Simulation summary

vdW-DF run on Ta2Pd4Ag2Hg in Cm (remark: doubtful: it includes the strain energy of another functional's geometry) finished: ΔE_f = 0.0 eV atom⁻¹
TM run on InGeTe₃ in R3̄, no. 148, nanosheet, 1 layer (remark: doubtful: it includes the strain energy of another functional's geometry) finished: ΔE_f = -0.2 eV atom⁻¹
rVV10 run on Zr3S2Se3Te in Cm finished: ΔE_f = -1.4 eV atom⁻¹
WC run on Ba₂Y₄Se₃S₃ in C2/m, no. 12 (remark: doubtful: it includes the strain energy of another functional's geometry) finished: ΔE_f = -2.1 eV atom⁻¹
PET-OMAD-S (machine-learned potential) run on InAl₃P₂Sb₂ in C2, no. 5 finished: ΔE_f = -0.3 eV atom⁻¹
LDA run on TaNi2Ga in Fm-3m (remark: doubtful: it includes the strain energy of another functional's geometry) finished: ΔE_f = -0.4 eV atom⁻¹
HSE06 run on TaNbMo₂P₄ in P3m1, no. 156 (remark: doubtful: it includes the strain energy of another functional's geometry) finished: ΔE_f = -0.9 eV atom⁻¹
PBEsol run on W₅RuPt₄ in P4/mmm, no. 123 finished: ΔE_f = -0.2 eV atom⁻¹
LDA run on Cd8Zn2S2Te5Se3 in C2 (remark: doubtful: it includes the strain energy of another functional's geometry) finished: ΔE_f = -0.4 eV atom⁻¹
r2SCAN run on Fr₃RbCu₃Ag in Fmmm, no. 69 finished: ΔE_f = 0.5 eV atom⁻¹
r2SCAN+rVV10 run on Ni₆In₂N in Fm3̄m, no. 225 finished: ΔE_f = -0.1 eV atom⁻¹
WC run on Sc3Ga in Pm-3m finished: ΔE_f = -0.3 eV atom⁻¹
SevenNet-l3i5+D3(BJ) (machine-learned potential) run on LaYScAlO₆ in R3, no. 146 finished: ΔE_f = -3.4 eV atom⁻¹
r2SCAN run on SrMgZnGa₂ in I4̄m2, no. 119 finished: ΔE_f = -0.4 eV atom⁻¹
HSE06 run on Ce2U2B3C5 in Pmm2 (remark: doubtful: it includes the strain energy of another functional's geometry) finished: ΔE_f = -0.5 eV atom⁻¹
PBEsol run on BaIn in Cmcm, no. 63 finished: ΔE_f = -0.5 eV atom⁻¹
r2SCAN run on Sr₄P₂ClBr in P2/m, no. 10 finished: ΔE_f = -1.9 eV atom⁻¹
LDA run on Ni₄ZnAl in C2/m, no. 12 (remark: doubtful: it includes the strain energy of another functional's geometry) finished: ΔE_f = -0.3 eV atom⁻¹
PBEsol run on CaTiSb₂ in R3m, no. 160 finished: ΔE_f = -0.6 eV atom⁻¹
HSE06 run on Sr2Ca2SO3 in Imm2 finished: ΔE_f = -2.6 eV atom⁻¹
HSE06 run on ScMnRuSi₂ in I4̄m2, no. 119 (remark: doubtful: it includes the strain energy of another functional's geometry) finished: ΔE_f = -0.7 eV atom⁻¹
LDA run on Sc₂IrNi₂Pt in C2/m, no. 12 finished: ΔE_f = -0.8 eV atom⁻¹
PBEsol run on Hg₄SiGe₃S₄ in Cm, no. 8 finished: ΔE_f = -0.1 eV atom⁻¹
r2SCAN run on Cs₂AlHF₄ in P4/mmm, no. 123 finished: ΔE_f = -2.9 eV atom⁻¹